DFT results

Task: estimate the optB88-vdW result for Ba2SrTe3 (space group P-3m1) (on the lattice of SrPb2Te3).
Answer: average electron effective mass 0.32 m₀

Q: What does PBEsol+D3(BJ) give for rock-salt RbF (space group Fm-3m)?
A: The average electron effective mass is 0.46 m₀.

Task: estimate the r²SCAN result for SnCaC2O6 (space group R-3) (+1.5% biaxial strain in the (0001) plane) (remark: doubtful).
Answer: average electron effective mass 1.19 m₀

Task: estimate the rSCAN result for Mg2CdZnO4 (space group P3m1).
Answer: average electron effective mass 0.30 m₀

Q: What does r²SCAN give for HgZn2S3 (space group P1)?
A: The average electron effective mass is 0.20 m₀.

Task: estimate the vdW-DF-cx result for In2Al3AgSe8 (space group P-4).
Answer: average electron effective mass 0.17 m₀

Task: estimate the vdW-DF2 result for m-ZrO2 (+2.25% shear strain between [100] and [010]) (remark: doubtful).
Answer: average electron effective mass 2.65 m₀

Q: What does r²SCAN give for Sr3WO6 (space group C2/m)?
A: The average electron effective mass is 1.00 m₀.

Q: What does r²SCAN give for Zn3PbS2Se2 (space group Cmm2)?
A: The average electron effective mass is 0.30 m₀.

Q: What does r2SCAN+D3(BJ)-ATM+SOC give for fergusonite NbLaO4 (space group C2/c) (+1.5% shear strain between [100] and [010])?
A: The average electron effective mass is 1.29 m₀.

Task: estimate the rev-vdW-DF2 result for CoTeCl (space group P2_1/m) (remark: doubtful).
Answer: average electron effective mass 0.56 m₀

Task: estimate the rVV10 result for C5H5ClIP (space group P21/m) (remark: doubtful).
Answer: average electron effective mass 1.96 m₀